monoclinic Sr₂W₃O₁₀ (C2/m, monoclinic) / r2SCAN+U / net magnetic moment 0.00 μB/atom
monoclinic MnSn₅Se₆ (C2/m, monoclinic) / r2SCAN+rVV10 / net magnetic moment 0.00 μB/atom